{"formula": "ordered CdSn0.5Ge0.5P0.5Sb1.5", "sg": "P1", "xc": "MS-PBEl", "volume per atom [Å^3/atom]": 30.9}
{"formula": "Sc3PdO", "sg": "Cmcm", "xc": "SevenNet-l3i5 (machine-learned potential)", "volume per atom [Å^3/atom]": 17.1}
{"formula": "GaAl2PAs2", "sg": "Immm", "xc": "DFT-r2SCAN", "volume per atom [Å^3/atom]": 17.7}
{"formula": "ordered CdSe0.5Te0.5", "sg": "I-42d", "xc": "PET-MAD-S 1.6 (machine-learned potential)", "volume per atom [Å^3/atom]": 32.0}
{"formula": "W2SO5", "sg": "P4mm", "xc": "PET-OMAD-S (machine-learned potential)", "volume per atom [Å^3/atom]": 17.7}
{"formula": "Sc2PdCu2", "sg": "P4/mbm", "xc": "DFT-PBEsol", "volume per atom [Å^3/atom]": 16.1}
{"formula": "BaMg2PtAu", "sg": "I4mm", "xc": "DFT-r2SCAN", "volume per atom [Å^3/atom]": 23.9}
{"formula": "YZn4In", "sg": "Cmmm", "xc": "DFT-PBEsol", "volume per atom [Å^3/atom]": 17.9}